Computed values

At the r2SCAN meta-GGA level, CsKRb2Mg4P4 [I4mm] (+2% biaxial strain in the (100) plane, other dimensions held) shows an average nearest-neighbour interatomic distance of 2.935 Å, a minimum first-shell coordination distance d_min of Rb of 3.502 Å and a longest Rb–neighbour distance in the first coordination sphere of 4.537 Å.
At the r2SCAN meta-GGA level, MgMoRuIr intermetallic [F-43m, No. 216] (lattice parameters set to MgTaRuIr values) shows an average nearest-neighbour interatomic distance of 2.701 Å and a mean bond length between the Mo site and its 8 nearest neighbours of 2.701 Å.
At the r2SCAN meta-GGA level, Ge5SiN8 [F-43m] (+1.5% biaxial strain in the (111) plane, other dimensions held) shows an average nearest-neighbour interatomic distance of 1.898 Å, a minimum first-shell coordination distance d_min of N of 1.817 Å and a longest N–neighbour distance in the first coordination sphere of 2.026 Å.
At the r2SCAN meta-GGA level, the cadmium mercury zinc selenide Cd3HgZn3Se7 [R3m, No. 160] (lattice parameters set to Cd3HgZn3S7 values) shows an average nearest-neighbour interatomic distance of 2.427 Å and a mean bond length between the Se site and its 4 nearest neighbours of 2.464 Å.
At the r2SCAN meta-GGA level, ZnSbS [Pmn2_1, No. 31] (lattice parameters set to CoSbS values) shows an average nearest-neighbour interatomic distance of 2.319 Å and a mean bond length between the Zn site and its 6 nearest neighbours of 2.445 Å.
At the r2SCAN meta-GGA level, the copper nickel hydride CuNiH3 [Pm-3m, No. 221] (lattice parameters set to LiNiH3 values) shows an average nearest-neighbour interatomic distance of 1.742 Å and a mean bond length between the Cu site and its 12 nearest neighbours of 2.275 Å.
At the DFT (PBEsol) level, BaEu4Y intermetallic [P4/mmm, No. 123] (lattice parameters set to BaEu4Ca values) shows an average nearest-neighbour interatomic distance of 3.732 Å and a mean bond length between the Y site and its 12 nearest neighbours of 3.724 Å.
According to r2SCAN meta-GGA, CrPt2Ni2 intermetallic [C2/m, No. 12] (lattice parameters set to WPt2Ni2 values) has an average nearest-neighbour interatomic distance of 2.601 Å and a mean bond length between the Cr site and its 12 nearest neighbours of 2.666 Å.
According to r2SCAN meta-GGA, Ga3AlAs3N [Pmm2] (on the lattice of Ga3AlP3N) has an average nearest-neighbour interatomic distance of 2.154 Å and a mean bond length between the As site and its 4 nearest neighbours of 2.358 Å.
At the r2SCAN meta-GGA level, B4N3As [P3m1] (+2.4% biaxial strain in the (0001) plane, other dimensions held) shows an average nearest-neighbour interatomic distance of 1.628 Å, a minimum first-shell coordination distance d_min of As of 1.886 Å and a longest As–neighbour distance in the first coordination sphere of 2.086 Å.
At the r2SCAN meta-GGA level, Mo2Si2C [P63/mmc] (on the lattice of Mo2Ga2C) shows an average nearest-neighbour interatomic distance of 2.290 Å and a mean bond length between the Si site and its 10 nearest neighbours of 2.870 Å.
According to DFT (PBEsol), In3Al2N4As [R3m, No. 160] (-3% biaxial strain parallel to (10-10), zero out-of-plane strain) has an average nearest-neighbour interatomic distance of 2.008 Å, a minimum first-shell coordination distance d_min of In of 2.095 Å and a longest In–neighbour distance in the first coordination sphere of 2.145 Å.